Calculated properties

Crystal & System & Theory & Remark & Result \\
\hline
amorphous In-Ga-Zn-O (In:Ga:Zn = 10:1:1) & In atom (bonded to 6 O at 2.13 to 2.24 Å), sample 5, generated by quenching, no defect introduced & LAK on r2SCAN geometries & such values missed their lab check, which had only other elements; a learned potential made the glass & QCC C_Q for In-115 96 MHz \\
amorphous indium-gallium oxide (1:2 In:Ga) & In atom (bonded to 5 O and 1 H; to 5 O without the defect; 2.10 Å from the defect) at interstitial H (charge -1; as H on metal; nearest metals Ga at 1.8 Å, In at 2.0 Å, In at 2.1 Å, Ga at 3.0 Å and Ga at 3.6 Å) & HSE06 on r2SCAN geometries & such values missed their lab check, which had only other elements; a learned potential made the glass; usually not the lowest form at this charge & QCC C_Q for In-115 242 MHz \\
amorphous In2O3 & In atom (bonded to 6 O; 3.56 Å from the defect) at an O vacancy with one H 2.8 Å away (charge -1; as H on metal; the missing O was bonded to 4 In; the metals nearest to the vacant site are In at 1.8 Å, In at 2.1 Å, In at 2.1 Å, In at 2.6 Å and In at 3.7 Å) & r2SCAN & such values missed their lab check, which had only other elements; a learned potential made the glass; it may ionize in a larger cell; metals trap two of the electrons, and in HSE06 such forms are almost never as stable as charge +1; the sign means little, as η is near 1 & QCC C_Q for In-115 131 MHz; quadrupolar asymmetry 0.95 \\
amorphous indium-zinc oxide (2:1 In:Zn) & In atom (bonded to 5 O; 3.29 Å from the defect) at interstitial H (charge -1; as H on metal; nearest metals Zn at 1.6 Å, Zn at 2.4 Å, In at 2.7 Å, In at 3.3 Å and In at 3.4 Å) & HSE06 on r2SCAN geometries & such values missed their lab check, which had only other elements; a learned potential made the glass; usually not the lowest form at this charge & QCC C_Q for In-115 210 MHz \\
amorphous In-Ga-Zn oxide (In:Ga:Zn = 3:2:1) & In atom (bonded to 5 O; 3.77 Å from the defect) at an O vacancy (charge +2; the missing O was bonded to 1 In, 1 Ga and 2 Zn; nearest metals Ga at 2.3 Å, Zn at 2.3 Å, Zn at 2.5 Å, In at 2.6 Å and Zn at 3.1 Å) & r2SCAN & such values missed their lab check, which had only other elements; a learned potential made the glass; the sign means little, as η is near 1 & QCC C_Q for In-115 -295 MHz; quadrupolar asymmetry 1 \\
amorphous indium-zinc oxide (5:1 In:Zn) & In atom (bonded to 7 O at 2.10 to 2.55 Å), sample 3, generated by quenching, no defect introduced & r2SCAN with semicore states & such values missed their lab check, which had only other elements; a learned potential made the glass & QCC C_Q for In-115 177 MHz \\
amorphous In-Ga-Zn oxide (In:Ga:Zn = 3:1:1) & In atom (with a share of the trapped electrons; neighbours O at 2.11, 2.17, 2.40 and 2.42 Å; nearest metal Zn at 2.57 Å; 2.39 Å from the defect) at an O vacancy holding one H (charge -1; as H on metal; the missing O was bonded to 2 In and 2 Zn; nearest metals Zn at 1.7 Å, Zn at 1.9 Å, In at 2.4 Å, Zn at 2.5 Å and Ga at 3.2 Å) & LAK on r2SCAN geometries & such values missed their lab check, which had only other elements; a learned potential made the glass; it may ionize in a larger cell; metals trap two of the electrons, and in HSE06 such forms are almost never as stable as charge +1; includes a lasting rearrangement of the glass; the sign means little, as η is near 1 & QCC C_Q for In-115 -354 MHz; quadrupolar asymmetry 0.98 \\
amorphous In-Ga oxide (In:Ga = 2:1) & In atom (bonded to 5 O at 2.08 to 2.40 Å), defect-free, quenched sample 6 & r2SCAN with semicore states & such values missed their lab check, which had only other elements; a learned potential made the glass & QCC C_Q for In-115 -115 MHz \\
amorphous indium-zinc oxide (1:2 In:Zn) & In atom (bonded to 5 O at 2.06 to 2.31 Å), sample 5, generated by quenching, no defect introduced & LAK on r2SCAN geometries & such values missed their lab check, which had only other elements; a learned potential made the glass; the sign means little, as η is near 1 & QCC C_Q for In-115 228 MHz \\
amorphous In-Ga-Zn-O (In:Ga:Zn = 2:3:1) & In atom (bonded to 4 O; to 5 O without the defect; 2.45 Å from the defect) at an O vacancy holding one H (charge +1; as H on metal; the missing O was bonded to 3 In and 1 Ga; nearest metals In at 2.3 Å, In at 2.4 Å, Ga at 2.4 Å, In at 2.5 Å and Ga at 2.8 Å) & r2SCAN & such values missed their lab check, which had only other elements; a learned potential made the glass; the sign means little, as η is near 1 & QCC C_Q for In-115 -76 MHz; quadrupolar asymmetry 1 \\
amorphous indium-gallium oxide (1:1 In:Ga) & In atom (bonded to 5 O; 3.84 Å from the defect) (the higher in coupling of 2 such) at an O vacancy holding one H (charge +1; as H on metal; the missing O was bonded to 1 In and 2 Ga; nearest metals Ga at 1.6 Å, In at 2.1 Å, Ga at 2.1 Å, In at 3.5 Å and Ga at 3.7 Å) & HSE06 on r2SCAN geometries & such values missed their lab check, which had only other elements; a learned potential made the glass & QCC C_Q for In-115 212 MHz \\
amorphous In-Ga oxide (In:Ga = 1:5) & In atom (bonded to 6 O; 2.59 Å from the defect) at interstitial H (charge +1; as a hydroxyl; nearest metals Ga at 2.5 Å, In at 2.6 Å, Ga at 2.6 Å, Ga at 2.7 Å and In at 2.8 Å) & HSE06 on r2SCAN geometries & such values missed their lab check, which had only other elements; a learned potential made the glass & QCC C_Q for In-115 -291 MHz \\
amorphous InGaZnO4 (cooled at 3 K/ps) & In atom (bonded to 6 O at 2.09 to 2.33 Å), defect-free, quenched sample 6 & r2SCAN with semicore states & such values missed their lab check, which had only other elements; a learned potential made the glass & QCC C_Q for In-115 227 MHz \\
amorphous indium-zinc oxide (1:1 In:Zn) & In atom (bonded to 5 O; 3.08 Å from the defect) at interstitial H (charge -1; as a hydroxyl; nearest metals Zn at 2.5 Å, Zn at 2.5 Å, In at 2.6 Å, In at 2.9 Å and In at 3.1 Å) & LAK on r2SCAN geometries & such values missed their lab check, which had only other elements; a learned potential made the glass; it may ionize in a larger cell; metals trap two of the electrons, and in HSE06 such forms are almost never as stable as charge +1; includes a lasting rearrangement of the glass & QCC C_Q for In-115 238 MHz \\
amorphous In-Ga-Zn oxide (In:Ga:Zn = 2:1:3) & In atom (bonded to 5 O; 2.91 Å from the defect) at interstitial H (charge +1; as a hydroxyl; nearest metals Ga at 2.5 Å, In at 2.5 Å, Ga at 2.8 Å, Zn at 2.9 Å and In at 2.9 Å) & HSE06 on r2SCAN geometries & such values missed their lab check, which had only other elements; a learned potential made the glass; the sign means little, as η is near 1 & QCC C_Q for In-115 297 MHz \\
amorphous In-Ga-Zn-O (In:Ga:Zn = 4:2:3) & In atom (bonded to 5 O; to 6 O without the defect; 3.54 Å from the defect) at an O vacancy with one H 2.8 Å away (charge -1; as H on metal; the missing O was bonded to 3 In; the metals nearest to the vacant site are In at 1.9 Å, In at 2.0 Å, In at 2.5 Å, In at 3.1 Å and In at 3.2 Å) & LAK on r2SCAN geometries & such values missed their lab check, which had only other elements; a learned potential made the glass; metals trap two of the electrons, and in HSE06 such forms are almost never as stable as charge +1 & QCC C_Q for In-115 274 MHz \\